Simulation summary

TlV3O6(SeO3)2 (space group P6_3) by HSE06 hybrid DFT -> calculated minimum direct band gap 4.01 eV, calculated fundamental gap including spin–orbit effects 3.93 eV, calculated direct band gap with SOC 4.01 eV
GdNiO2 (space group C2/m) by HSE06 hybrid DFT -> calculated minimum direct band gap 3.03 eV
MgZrV2O6 (space group P1) by r2SCAN+U -> calculated minimum direct band gap 1.43 eV
C2H18MnN2O12S2 (space group P-1) by HSE06 hybrid DFT -> calculated minimum direct band gap 5.99 eV